Calculated properties

reaction Mo(HN(CH3)2)(N(CH3)2)3(NH2)* → Mo(N(CH3)2)3(NH2)* + HN(CH3)2* on Mo/N-terminated β-Mo2N(001) by RPBE//rev-vdW-DF2 (remark: the barrier may be too low, as DFT didn't follow the whole path) => E$_{TS}$ − E$_{IS}$, with the adsorbed reactant as initial state 0.37 eV